DFT results

the gas-phase dissociative ionization e⁻ + AlHI → AlI + H⁺ + 2 e⁻ by PBE0-D3(BJ)//ωB97X-D3(BJ) (remark: not checked against measurements) → thermochemical threshold at 0 K 15.24 eV
Co at the Σ11 (113)[1-10] symmetric tilt grain boundary in fcc Cu, substituting for Cu, 4.72 solute atoms per nm² by PBEsol + Landauer transport (remark: the same calculation in r2SCAN missed its lab check on pure metals' clean boundaries; the solute hardly binds there; the solute's site lies off the boundary plane; the functionals differ widely on the added resistance; what a magnetic solute adds depends strongly on the functional; may not be converged) → change in specific resistance relative to the clean grain boundary 0.286 fΩ m², RA 0.351 fΩ m², average electron reflection coefficient 28.5 %, areal Landauer conductance 0.8125 ×10¹⁵ S/m²
polar orthorhombic (Pca21) ZrO2 with La on 6.25% of the cation sites and compensating vacancies on 1.56% of the O sites, (111) film at -1% biaxial strain, one quasi-random Zr30La2O63 cell, single domain, axis 1 the long one and 3 along the polarization as counted from fluorite by r2SCAN+rVV10 (remark: not checked against measurements) → piezoelectric constant e33 -1.84 C m⁻², piezoelectric constant e31 -1.37 C m⁻², piezoelectric constant e32 -1.93 C m⁻², piezoelectric constant e15 -0.29 C m⁻², piezoelectric constant e24 0.70 C m⁻²
zinc-blende SiGe in F-43m, B-on-Ge substitution neighboring a P-on-Si substitution, ordered alloy, charge state 0 by r2SCAN (remark: such values missed their lab check; one k-point can split like atoms by about 0.3 eV) → mean initial-state Si 2p binding energy shift of 3 atoms at 2.7 Å from the defect centre, relative to the pristine crystal -0.02 eV, mean initial-state Ge 2p binding energy shift of 3 atoms at 3.0 Å from the defect centre, relative to the pristine crystal 0.52 eV, mean initial-state Ge 2p binding energy shift of 6 atoms at 4.0 Å from the defect centre, relative to the pristine crystal -0.05 eV, mean initial-state Ge 2p binding energy shift of 2 atoms at 4.8 Å from the defect centre, relative to the pristine crystal -0.03 eV, mean initial-state Si 2p binding energy shift of 3 atoms at 5.0 Å from the defect centre, relative to the pristine crystal 0.12 eV, mean initial-state Si 2p binding energy shift of 2 atoms at 5.6 Å from the defect centre, relative to the pristine crystal -0.11 eV
bare RuAl (110) substrate, C atom (in C12H13Ru; bonded to H, 2 C and Ru; one of 5 alike) of reacted (benzene)(1,3-cyclohexadiene)ruthenium (split into C12H13Ru (on Al and Ru) and H (on Ru)), surface coverage 1.00 nm⁻² by r2SCAN ΔSCF on r2SCAN+rVV10 geometries (remark: its lab check passed, but had no case like this; other products may be lower) → binding energy Eb of the carbon 1s level with respect to the Fermi energy after calibration to one experimental line 284.18 eV
the reaction HI* → H* + I* on Al-terminated θ-CuAl2(001) precovered with 10.9 F per nm², 1.46 nm² cell by r2SCAN+rVV10//rev-vdW-DF2 (remark: the same calculation in rev-vdW-DF2 missed its lab check on clean surfaces' barriers; the layer has a lower arrangement that the search missed; the surface itself rearranges; counts from the reactant's rearranged layer; the top may be too high, as its layer is in a higher form than the reactant's; the search may have missed a lower arrangement of the layer; may include a further rebuilding of the surface; any barrier to entering the layer is left out; only an estimate, as no saddle converged; the top lies below the separated reactants or products) → apparent activation barrier, referenced to the gas-phase reactant -0.30 eV
the aqueous cleavage of the Si-O bond of Si(OSiH3)2(OH)-OSiH3 (a cluster model of SiO2) by water, 3 further explicit waters, in pure water, associative path by ωB97M-V/SMD//B3LYP-D4 (remark: this method missed its lab check) → Gibbs free energy of the reactant complex relative to the separated reactants at 25 °C 18.1 kJ/mol, ΔG of TS1 for Si-O bond formation at 25 °C with respect to the separate reactants 52.7 kJ/mol, relative Gibbs energy of intermediate 1 (adduct, 25 °C, separated reactants = 0) 51.6 kJ/mol, free energy of intermediate 2 (an adduct) with respect to the isolated reactants at 25 °C 82.1 kJ/mol, Gibbs free energy of the third intermediate (adduct) relative to the separated reactants at 25 °C 69.1 kJ/mol, ΔG_TS4 relative to the sum of the isolated reactants (Si-O scission, T = 25 °C) 74.7 kJ/mol
HfCp(NMe2)3 adsorbed on fluorinated β-Ga2O3(010), with 2.9 terminal F and 8.7 bridging F per nm², adsorbed without dissociation, 0.73/nm² by r2SCAN+rVV10 (remark: the surface is metastable, as it has a lower form) → deformation energy of the substrate 2.24 eV, adsorbate strain energy (distortion/interaction analysis) 2.32 eV, interaction energy of the strained adsorbate and surface in the distortion/interaction analysis -7.90 eV, adsorption energy contribution from nonlocal vdW correlation -1.02 eV
extra Ti atom on the Se side of free-standing Janus monolayer WSSe in the 2H phase by HSE06 (remark: the same atoms are lower as another defect; such values missed their lab check) → (0/+) CTL above the VBM 1.32 eV, (0/+) CTL below the CBM 0.92 eV, defect level ε(+1/0) with respect to the vacuum level -4.49 eV, (-/0) CTL above the VBM 2.55 eV, (-/0) CTL below the CBM -0.31 eV, defect level ε(0/-1) with respect to the vacuum level -3.27 eV
hydrogenated amorphous silicon carbonitride (SiCN:H) with 39% H (modelled as Si36N22C28H54), one Cl2 molecule, at one cell's lowest site, centred 2.22 Å from the nearest atom of the undisturbed glass, closest contact Cl to H 2.43 Å by rev-vdW-DF2 on r2SCAN+rVV10 geometries (remark: not checked against measurements; the glass is a bond-switching model; for the intact gas, which may also react with the glass) → E_sol (vs. free gas, < 0 if bound) 0.21 eV
Al(acac)I2* → Al(acac)I* + I* on the Al/Rh-terminated RhAl(110) surface, acac: acetylacetonate by harmonic transition-state theory on rev-vdW-DF2 (remark: this method missed its lab check on barriers; the barrier may be too low, as DFT didn't follow the whole path) → base-10 logarithm of the reactive sticking coefficient at 300 °C 0.0
neutral loss of FeS from rearranged gaseous FeS2⁺ yielding S⁺ by ωB97M-V//ωB97X-D3(BJ) (remark: not checked against measurements; spin-contaminated) → dissociation energy (T = 0 K) 6.26 eV
silicon atom replacing sulfur in a free-standing 1T-SnS2 monolayer by dielectric-dependent range-separated hybrid r2SCAN (remark: the same atoms are lower as another defect; such values missed their lab check) → (-/0) CTL above the VBM 2.61 eV, (-/0) CTL below the CBM 0.97 eV, defect level ε(0/-1) with respect to the vacuum level -5.41 eV
dissociation of adsorbed IrF5 into adsorbed IrF4 and F on the Al/Ir-terminated IrAl(110) surface by r2SCAN+rVV10//rev-vdW-DF2 (remark: the same calculation in rev-vdW-DF2 missed its lab check) → activation energy (Ea) relative to the adsorbed reactant state 0.33 eV
C2F4 + H channel of gas-phase CHF2CF2 dissociation, parent molecule: 1,1,2,2-tetrafluoroethyl radical by CCSD(T)//ωB97X-D3(BJ) (remark: not checked against measurements) → 0 K bond dissociation energy 2.11 eV
bare TiN(100), reaction RuO4 → RuO3* + O* at a full inhibitor layer of ethanethiol (bound by EtSH → C2H5S* + ½ H2; 5.0 per nm²), 1.78 nm² cell, gas at 10 Pa by transition-state theory on rev-vdW-DF2//r2SCAN+rVV10 (remark: not checked against measurements; from a constrained structure, not a true saddle; other bonds change too; the inhibitors move aside, over an unknown barrier; with estimated vibrations) → log10 of the reverse rate constant in s⁻¹ at 250 °C 11.7, log10 of the fraction of impinging molecules that react at 250 °C 0.0
CoCl2(10-14), reaction Co* + 2 Cl* + PEt3(g) → Co vacancy + CoCl2(PEt3)(g) at a top Co atom (originally bonded to 5 Cl), 1.49 nm² cell by HSE06-D3(BJ)//r2SCAN+rVV10 (remark: not checked against measurements; another spin state is close in energy) → energy of the overall reaction per atom removed 1.45 eV
pristine am-InGaZnO4 surface, C atom (in C2H5Zn; bonded to 3 H and C) of reacted ZnEt2 (split into C2H5Zn (on O) and C2H5 (on In)), surface coverage 0.86 nm⁻² by r2SCAN ΔSCF on r2SCAN+rVV10 geometries (remark: its lab check passed, but had no case like this; one small patch, and a learned potential made the glass; other products may be lower) → BE(C 1s) relative to E_vac of the surface prior to adsorption (single-line experimental calibration) 289.62 eV
phosphorus-substituted Al0.75Sc0.25N in the wurtzite structure at an anion-site concentration of 4.17%, fully relaxed, single Al36Sc12P2N46 SQS, single domain by PBEsol (remark: not checked against measurements) → piezoelectric constant e33 2.14 C m⁻², piezoelectric constant e31 -0.66 C m⁻², piezoelectric constant e15 -0.26 C m⁻², thin-film piezoelectric stress constant e31,f (clamped) -1.72 C m⁻²
dissociation of adsorbed CH3Cl into adsorbed CH3 and an adsorbed Cl atom on Si-terminated MnP-type RhSi(011) (axes b < a < c) by r2SCAN+rVV10//rev-vdW-DF2 (remark: the same calculation in rev-vdW-DF2 missed its lab check) → activation energy (Ea) relative to the adsorbed reactant state 0.71 eV, apparent activation barrier, referenced to the gas-phase reactant 0.21 eV
free-standing (-101) slab of monoclinic (P21/c) ZrO2 with 8 cation layers, with 1 adsorbed HCl per face in a 35 Å² surface unit cell by PBEsol on r2SCAN+rVV10 geometries (remark: not checked against measurements) → γ_surf (mean of both faces, relative to the crystal and free HCl at 0 K) 0.44 J m⁻², total energy referenced to the bulk monoclinic (P21/c) crystal and isolated HCl molecules at T = 0 K 121.6 meV per cation, adsorption energy per HCl relative to the bare film (negative if favorable) -1.990 eV
N-doped amorphous Ga-Zn-O (one N_O, Ga:Zn = 2:1), O site, originally CN = 3 with r(O–Ga) = 1.87, 1.90, 1.94 Å by HSE06 (relaxed in HSE06) (remark: a learned potential made the glass; not checked against measurements, and a related check on crystals missed; one site in one model) → (0/+) CTL below the CBM 2.04 eV, (-/0) CTL below the CBM 1.56 eV, (-/+) CTL above the VBM 1.51 eV, (0/+) CTL above the VBM 1.27 eV, (-/0) CTL above the VBM 1.74 eV
Hf0.5Zr0.5O2:(Y,Ta) in the polar Pca2₁ phase, on 6.25% and 6.25% of cation sites respectively, (001) film, -2% epitaxial strain, one Hf14Zr14Y2Ta2O64 SQS supercell by PBEsol (remark: not checked against measurements) → a lattice parameter 5.142 Å, lattice parameter b 4.943 Å, cell parameter c 5.138 Å
RuCp2 adsorbed on bare θ-TaN(0001), ending in Ta, coverage 1.12 per nm², intact by r2SCAN+rVV10 (remark: this method missed its lab check; the program warned about an electronic state; partly dissociated, with a bond stretched by over 18%; the surface is metastable, as it has a lower form) → E_slab+ads − E_slab − E_ads,free -4.54 eV
gas-phase reaction CH3C(CH2)NCH2 → CH3CCH2 + CH2N by a collision-limit estimate on ωB97M(2)//PBE0-D3(BJ) with Lindemann falloff (remark: not checked against measurements) → log10 of an upper bound on the rate constant in s⁻¹ at 300 °C, in 100 Pa of N2 -13.6
reaction Mo(CH3C(CH2)(CH3)N)* → Mo* + CH3C(CH2)(CH3)N* on Si-terminated tetragonal MoSi2(112) by harmonic transition-state theory on RPBE//rev-vdW-DF2 (remark: no saddle, and the path may rise further) → log10 of the forward rate constant in s⁻¹ at 200 °C -1.6, log10 of the forward rate constant in s⁻¹ at 300 °C 0.8, log10 of the forward rate constant in s⁻¹ at 400 °C 2.5
dissociative electron capture by gaseous TaH2 to give TaH + H⁻ by ωB97M-V//ωB97X-D3(BJ) (remark: not checked against measurements; a ground state's spin is unsure) → thermochemical threshold at 0 K 1.96 eV
amorphous Si3N4 surface with 4.3 F atoms and 4.3 NH groups per nm², reaction F* + BuSH → SBu* + HF (BuSH = butanethiol), supercell area of 1.16 nm² by r2SCAN+rVV10 (remark: its edge-sharing tetrahedra may be unusually reactive; one patch of a glass that a learned potential made; the slab has a lower form) → r(S–Si) for the bond formed, product structure 2.15 Å
cubic Y2O3, Ta-on-Y substitution, substitutional on Wyckoff letter d (multiplicity 24), surrounded by 6 oxygen atoms averaging 2.28 Å away by G₀W₀@r2SCAN + r2SCAN relaxation energies (remark: spin-orbit coupling matters here, and is left out; less sure for a partly filled d or f shell; the host's gap may be too narrow; not converged with the cell's size; not checked against measurements) → (0/2+) CTL above the VBM 4.94 eV
HfCl3 + Cl channel of gas-phase HfCl4 dissociation by CCSD(T)//ωB97X-D3(BJ) (remark: not checked against measurements) → 0 K bond dissociation energy 5.20 eV
tetragonal (P42/nmc) Hf0.5Zr0.5O2 with S on 3.12% of the anion sites, zero stress, one Hf16Zr16O62S2 special quasirandom structure (SQS) by r2SCAN+rVV10 (remark: the tetragonal cell is distorted, and is tetragonal only on average) → effective coordination number around S 3.9, mean bond length around S 2.545 Å
PtAl in P2_13, suspended (111)-oriented film, 0.84 nm in thickness,, 12 atomic layers thick, inequivalent surfaces, Pt termination on top, cleaved 0.87 Å above the next Al plane, current in the [1-21] direction at 300 K by PBEsol + non-self-consistent spin-orbit coupling on rescaled r2SCAN geometries (remark: not checked against measurements) → ballistic electrical conductance per unit transverse length 2.80 G₀/nm, ballistic conductance normalised to cross-sectional area 0.257 ×10¹⁵ S/m², Sharvin conductance per unit area relative to the bulk value 1.28, conductivity ratio σ/σ_bulk assuming equal, constant relaxation times 0.745